Compound, Functional, Result
Pm-3m Ba3SnO(100) on Pnma AlO2H(100), r²SCAN+rVV10, shortest distance across 1.01 Å; interface dipole 0.60 eV
NbSb2(20-1) [C2/m] on top of LaSeF(10-10) [P6_3/mmc], r²SCAN+rVV10, shortest distance across 2.14 Å; interface dipole 0.90 eV
ErSb(100) [Fm-3m] on top of Zr3GeO8(001) [I-42m], r²SCAN+rVV10, shortest distance across 2.03 Å; interface dipole -0.18 eV
ErMg(110) [Pm-3m] on top of ZnSnSb2(110) [I-42d], r²SCAN+rVV10, shortest distance across 2.69 Å; interface dipole -0.56 eV
Sb(0001) [R-3m] on top of Cu2HgGeS4(110) [I-42m], r²SCAN+rVV10, shortest distance across 2.48 Å; interface dipole -0.98 eV
YP(100) [Fm-3m] on top of BN(0001) [P6_3/mmc], r²SCAN+rVV10, shortest distance across 3.72 Å; interface dipole 0.34 eV
HfN(100) [Fm-3m] on top of La2O3(110) [Ia-3], r²SCAN+rVV10, shortest distance across 1.99 Å; interface dipole 1.55 eV
LaPb3(100) [Pm-3m] on top of IrF3(10-11) [R-3c], r²SCAN+rVV10, shortest distance across 2.23 Å
NiGe(101) [Pnma] on top of PbI2(0001) [P6_3mc] [4H polytype], r²SCAN+rVV10, shortest distance across 2.56 Å; interface dipole 0.31 eV
NiAl(110) [Pm-3m] on top of AgGaS2(101) [I-42d], r²SCAN+rVV10, shortest distance across 2.34 Å; interface dipole 0.21 eV
SrPd5(10-10) [P6/mmm] on top of B6O(10-11) [R-3m], r²SCAN+rVV10, shortest distance across 2.18 Å; interface dipole -0.44 eV
ZrTe3(10-1) [P2_1/m] on top of GaN(110) [F-43m], r²SCAN+rVV10, shortest distance across 2.15 Å; interface dipole -0.26 eV
PdCoO2(01-15) [R-3m] on top of CaTe(100) [Fm-3m], r²SCAN+rVV10, shortest distance across 2.28 Å; interface dipole 0.04 eV
PrMg2(100) [Fd-3m] on top of KF(100) [Fm-3m], r²SCAN+rVV10, shortest distance across 2.01 Å; interface dipole 2.82 eV
I4/mcm W5Si3(101) on P212121 BaSiO3(001), r²SCAN+rVV10, shortest distance across 2.11 Å; interface dipole 3.16 eV
Zr2Ni(101) [I4/mcm] on top of PbS(100) [Fm-3m], r²SCAN+rVV10, shortest distance across 2.26 Å; interface dipole -0.55 eV